Relaxed structures from a DFT study of Al substituting for Ti at the (131) twin boundary in C54 TiSi2

They can include metastable forms and reference structures, such as a clean host or a free molecule. Learned potentials proposed many of the starting structures, and made any amorphous part.

A bicrystal and its third vector (AlSi96Ti47), relaxed in r2SCAN:
144
Lattice="6.2638 7.4844 0.0037 -3.5063 7.4844 0.0065 -0.008 0.0202 27.5188" pbc="T T T"
Ti 1.406 2.967 0.41
Si 0.346 5.363 0.398
Si 3.991 8.062 0.444
Ti 2.785 10.45 0.409
Si 1.726 12.847 0.403
Si -0.895 8.064 0.454
Si 0.214 0.782 0.942
Si 1.594 8.266 0.94
Ti -2.132 5.876 0.968
Ti 2.752 5.875 0.971
Si -1.052 3.399 1.121
Si 0.328 10.881 1.132
Ti 0.252 6.976 2.628
Ti 5.137 6.974 2.63
Si 1.453 4.508 2.739
Si -0.921 9.435 2.682
Si 3.964 9.434 2.674
Si 2.832 11.989 2.736
Ti 0.151 2.379 3.237
Si -0.997 4.832 3.232
Si 3.889 4.832 3.237
Ti 1.529 9.862 3.248
Si -2.196 7.37 3.301
Si 2.69 7.371 3.304
Ti 2.601 3.52 4.998
Si 1.422 5.993 4.974
Si 0.272 8.521 5.028
Si 5.156 8.521 5.021
Ti 3.979 11 4.994
Si 2.801 13.474 4.971
Ti -1.023 6.385 5.543
Ti 3.865 6.384 5.548
Si -2.173 8.857 5.522
Si 2.709 8.855 5.52
Si 0.157 3.904 5.574
Si 1.538 11.385 5.588
Si -1.118 2.499 7.22
Si 0.261 9.985 7.237
Si -2.287 5.035 7.297
Si 2.598 5.044 7.306
Ti -3.447 7.508 7.27
Ti 1.435 7.517 7.28
Ti 1.325 2.904 7.841
Si 0.152 5.386 7.806
Ti 2.7 10.381 7.847
Si 1.533 12.868 7.823
Si -1.01 7.908 7.884
Si 3.881 7.902 7.877
Si 0.04 1.538 9.548
Ti -1.123 4.027 9.531
Si -2.289 6.498 9.514
Si 2.603 6.515 9.539
Ti 0.255 11.511 9.549
Si 1.423 9.033 9.604
Si 1.322 4.419 10.125
Si -1.021 9.389 10.099
Si 3.863 9.383 10.078
Si 2.7 11.9 10.145
Ti 0.148 6.893 10.175
Ti 5.042 6.896 10.188
Si 0.049 3.105 11.806
Ti -2.241 8.012 11.824
Si 1.405 10.549 11.828
Si -1.151 5.557 11.936
Ti 2.654 8.045 11.889
Si 3.745 5.589 11.984
Si 1.325 5.801 12.299
Si 5.119 8.539 12.271
Si 0.2 8.504 12.4
Ti 3.837 10.896 12.421
Si 2.705 13.282 12.351
Ti 2.48 3.394 12.466
Si 0.963 2.028 14.055
Ti -0.047 4.536 14.145
Si -1.278 6.998 14.109
Si 2.365 9.543 14.11
Si 3.609 6.934 14.185
Ti 1.312 11.997 14.17
Si 1.17 6.73 14.66
Si 2.5 14.195 14.735
Ti 4.838 9.118 14.769
Si 2.384 4.227 14.885
Si 3.78 11.562 14.888
Al -0.068 9.171 14.953
Si -1.224 5.589 16.36
Ti -2.384 8.033 16.396
Ti 2.471 8.038 16.416
Si -0.094 3.016 16.475
Si 3.665 5.578 16.473
Si 1.304 10.533 16.595
Ti 1.207 5.143 17.01
Si 3.739 10.184 16.999
Ti 2.603 12.645 17.005
Si 4.936 7.65 17.075
Si -1.192 10.211 17.105
Si 0.055 7.57 17.183
Si -0.057 1.538 18.748
Ti -1.235 4.009 18.76
Si -2.405 6.489 18.78
Si 2.474 6.486 18.81
Si 1.318 9.035 18.757
Ti 0.142 11.5 18.798
Si 0.029 6.152 19.3
Si 4.925 6.164 19.291
Ti -1.119 8.625 19.336
Ti 3.764 8.633 19.313
Si 1.2 3.626 19.372
Si 2.593 11.119 19.354
Si 2.484 5.029 21.009
Si 3.866 12.513 21.003
Ti 1.309 7.494 21.055
Ti 6.196 7.497 21.052
Si 0.145 9.966 21.1
Si 5.032 9.967 21.083
Si 1.213 2.14 21.599
Ti 0.043 4.625 21.623
Si 2.591 9.626 21.589
Ti 1.424 12.11 21.623
Si -1.132 7.105 21.656
Si 3.754 7.11 21.658
Ti 2.486 3.496 23.319
Si 0.14 8.499 23.332
Si 5.025 8.503 23.317
Ti 3.865 10.981 23.313
Si 2.712 13.467 23.344
Si 1.332 5.981 23.354
Si 3.783 5.626 23.849
Si 0.041 3.107 23.916
Si -1.103 5.624 23.851
Ti 2.589 8.119 23.945
Si 1.42 10.591 23.921
Ti -2.298 8.12 23.955
Si 1.312 4.416 25.625
Si 2.69 11.899 25.621
Ti 0.09 6.947 25.697
Ti 4.975 6.948 25.693
Si -1.011 9.409 25.768
Si 3.874 9.41 25.759
Si -2.365 6.469 25.986
Si 2.523 6.472 25.989
Si 0.022 1.721 26.092
Si 1.402 9.205 26.098
Ti -1.112 4.1 26.17
Ti 0.267 11.583 26.18
